Hg2BeTe3 in Cc was studied in r2SCAN+rVV10, where its crystallographic density Dx equals 7.33 g cm⁻³, its energy relative to competing phases equals 17 meV/atom and its cohesion energy equals 2.37 eV atom⁻¹.
MgNi4O8 in #166 was studied in r2SCAN+U, where its crystallographic density Dx equals 4.76 g cm⁻³ and its energy relative to competing phases equals 55 meV/atom.
Within r2SCAN+rVV10, Ba5Nb4O15 in P-3m1 is found to have a crystallographic density Dx of 6.31 g cm⁻³, an energy relative to competing phases of -58 meV/atom and a cohesion energy of 6.65 eV atom⁻¹.
NpRh8 in #139 was studied in r2SCAN meta-GGA, where its crystallographic density Dx equals 13.29 g cm⁻³, its energy relative to competing phases equals 60 meV/atom, its cohesion energy equals 5.51 eV atom⁻¹ and its total density of states (TDOS) at EF equals 1.15 per eV per atom.
Sm2InTe in P4/mmm was studied in r2SCAN meta-GGA, where its crystallographic density Dx equals 7.89 g cm⁻³, its energy relative to competing phases equals 216 meV/atom and its total density of states (TDOS) at EF equals 0.66 per eV per atom.
Within r2SCAN meta-GGA, PuRh2Si2 in #139 is found to have a crystallographic density Dx of 10.14 g cm⁻³, an energy relative to competing phases of -74 meV/atom, a cohesion energy of 5.74 eV atom⁻¹ and a total density of states (TDOS) at EF of 0.52 per eV per atom.
Within r2SCAN+rVV10, Nb2Mn3Al in #194 is found to have a crystallographic density Dx of 7.16 g cm⁻³, an energy relative to competing phases of -13 meV/atom, a cohesion energy of 4.81 eV atom⁻¹ and a total density of states (TDOS) at EF of 0.58 per eV per atom.
Within r2SCAN+rVV10, ordered Cd0.5Zn0.5Te0.5S0.5 in #160 is found to have a crystallographic density Dx of 5.28 g cm⁻³, an energy relative to competing phases of 73 meV/atom and a cohesion energy of 2.82 eV atom⁻¹.